DFT results

When the (11-22) surface plane of Zr5Sn3Si in P6_3/mcm is calculated with DFT (r2SCAN), the surface energy is 1.61 J/m².
We ran DFT (r2SCAN) on V4GaC2 in Cmcm (remark: the magnetic order is undecided) and found that its largest atomic moment is 0.28 μB, its magnetisation is 0.00 T, its size of the spin polarisation at Fermi level is 0.00 % and its lead of parallel spins over the best other order is -2 meV per magnetic atom.
When KLiBeO2 in C2/c is calculated with hybrid DFT (HSE06), the calculated band gap is 7.10 eV.
We ran derived from r2SCAN and from AFQMC on cohesion (with the RPA's size correction) on CuGaGeS4 in I-4 and found that its cohesive energy by AFQMC per volume is 0.1914 eV/Å³.
We ran DFT (r2SCAN) on Ti2NbZn in F-43m and found that its shear modulus is 27 GPa and its Young's modulus is 76 GPa.
We ran DFT (r2SCAN) on the (210) surface plane of half-Heusler TiFeSb and found that its surface energy is 1.64 J/m².
When Sc5Te4 in I4/m is calculated with DFT (r2SCAN), the formation energy is -1.15 eV per atom.
We ran diffusion Monte Carlo on cohesion (with LDA's fixed nodes) on NaLiB2N2H10 in P-1 and found that its cohesive energy by diffusion Monte Carlo is 3.46 eV per atom.
We ran hybrid DFT (HSE06) on CoAl2F9 in P-3m1 and found that its calculated band gap is 4.03 eV.
We ran r2SCAN+U on CrVO3 in R-3 and found that its calculated band gap is 1.21 eV.
We ran DFT (r2SCAN) on ZrPt2Cu in Pmmn and found that its formation energy is -0.90 eV per atom.
When chalcopyrite ZnSiAs2 in I-42d is calculated with AMSET (on r2SCAN's bands), the mobility of electrons in the cell is 496.6 cm²/(V s) and the mobility of holes in the cell is 467.3 cm²/(V s).